DFT results

Crystal & System & Functional & Remark & Reaction energy per H atom for vacancy filling by H$_{2}$ gas (negative if favourable), vacancy charge 0 empty and +1 filled, E$_{F}$ at the conduction band minimum [eV] \\
\hline
H at an O vacancy site in amorphous In Si oxide with In and Si in the atomic ratio 14:1 & site-averaged & DD-PBE0 & a learned potential made the glass; not checked against measurements; only 6 of 12 sites gave a value & -0.27 \\